| Formula | Space group | System | Functional | Remark | Result |
|---|---|---|---|---|---|
| elementary step *SiCl<sub>3</sub>I → *SiCl<sub>3</sub> + *I on tetragonal-phase MoSi<sub>2</sub>(110) with mixed Mo/Si termination | - | - | harmonic transition-state theory on optB88-vdW//rev-vdW-DF2 | the same calculation in rev-vdW-DF2 missed its lab check on barriers | base-10 logarithm of the forward reaction rate constant in s⁻¹ at 200 °C 10.4; base-10 logarithm of the forward reaction rate constant in s⁻¹ at 300 °C 10.7; base-10 logarithm of the forward reaction rate constant in s⁻¹ at 400 °C 11.0; lg(k<sub>rev</sub>/s⁻¹) at 300 °C, site-normalised, unit coverages 6.9; log10 γ at 300 °C, γ = reaction probability per gas-surface collision 0.0 |
| amorphous In-Ga-Zn-O (In:Ga:Zn = 3:1:1) | - | O atom (bonded to 2 In and 1 Ga; 2.63 Å from the defect) at an O vacancy holding two H (charge 0; as two H on metals; the missing O was bonded to 3 In and 1 Zn; nearest metals In at 2.1 Å, In at 2.1 Å, Zn at 2.3 Å, In at 2.5 Å and Zn at 2.9 Å) | HSE06 on r2SCAN geometries | such values missed their lab check; a learned potential made the glass; the sign means little, as η is near 1 | nuclear quadrupole coupling constant C_Q of ¹⁷O 4.66 MHz |
| amorphous In-Ga-Zn-O (In:Ga:Zn = 2:1:3) | - | O atom (bonded to 2 In and 2 Zn; 3.29 Å from the defect) at interstitial H (charge +1; as a hydroxyl; nearest metals Zn at 2.3 Å, Zn at 2.5 Å, Zn at 2.5 Å, Zn at 2.6 Å and Ga at 2.8 Å) | HSE06 on r2SCAN geometries | such values missed their lab check; a learned potential made the glass | nuclear quadrupole coupling constant C_Q of ¹⁷O -2.72 MHz |
| zinc-blende ZnS | F-43m | interstitial Ti | r2SCAN meta-GGA | the guest may have taken a host atom's site | shortest Ti–S bond length, q = 0 2.48 Å |
| gaseous Fe(CO)3(N2) | - | name: tricarbonyl(dinitrogen)iron | binary-encounter-Bethe (BEB) theory on G0W0 levels//ωB97X-D3(BJ) | not checked against measurements | total cross section for ionization by electron impact at 50 eV 14.1 Å²; total cross section for ionization by electron impact at 70 eV 15.8 Å²; total cross section for ionization by electron impact at 100 eV 16.4 Å²; total cross section for ionization by electron impact at 200 eV 14.4 Å²; total cross section for ionization by electron impact at 500 eV 9.28 Å²; total cross section for ionization by electron impact at 1000 eV 5.85 Å² |
| hydroxylated anatase TiO2(001), with 4.7 terminal OH per nm² | - | Cl atom (bonded to Mo; accepting an H bond from O; one of 4 alike) of intact adsorbed MoOCl4, coverage 0.78 per nm² | r2SCAN on r2SCAN+rVV10 geometries | the real surface's full reconstruction is left out | Cl Bader charge (ground state) -0.46 e; Bader charge on Cl in the core-hole state, including the charge of the hole 0.09 e; core-hole-induced increase in the adsorbate's Bader electron count (overestimates CT) 0.10; initial-state ΔBE(Cl 2p3/2) range across like atoms (max − min) 0.13 eV |
| rutile stannic oxide | - | In<sub>Sn</sub>-In<sub>Sn</sub> pair, charge 0, spin 1, about Cs symmetry, nucleus: In with 6 O at 2.07 to 2.23 Å, part of the defect, 2.23 Å from the atom with the most spin | HSE06 hybrid DFT | - | NQCC of ¹¹⁵In -122 MHz; η<sub>Q</sub> 0.59; site spin magnetisation (Voronoi-cell integration) -0.004 electrons; local s-channel spin population (PAW-sphere projection) -0.003 electrons; site-projected net spin of p character (PAW sphere) -0.005 electrons; integrated d spin density inside the atomic PAW sphere -0.001 electrons |
| reaction SiH<sub>3</sub>N(CH<sub>3</sub>)<sub>2</sub>* → SiH<sub>2</sub>N(CH<sub>3</sub>)<sub>2</sub>* + H* on Si-terminated Mo<sub>3</sub>Si(110) precovered with 3.7 N(CH<sub>3</sub>)<sub>2</sub> per nm² | - | 1.35 nm² cell | harmonic transition-state theory on rev-vdW-DF2 | this method missed its lab check on clean surfaces' barriers; the layer rearranges into a higher form than its reference, and a lower one may exist; the search may have missed a lower arrangement of the layer; may be too fast, as any rise to the separated fragments isn't counted | base-10 logarithm of the forward reaction rate constant in s⁻¹ at 200 °C 11.9; base-10 logarithm of the forward reaction rate constant in s⁻¹ at 300 °C 12.2; base-10 logarithm of the forward reaction rate constant in s⁻¹ at 400 °C 12.4 |